Simulation summary

DFT-PBEsol run on La2Zr2O5Te2 [I4/mmm], at 6 GPa finished: atomic volume = 18.8 Å3/atom
r2SCAN+SOC run on metallic rhodium (Rh) [P63/mmc], (0001) in-plane biaxial strain of -2% (remark: doubtful) finished: average electron speed at the Fermi level = 4.458 10⁵ m/s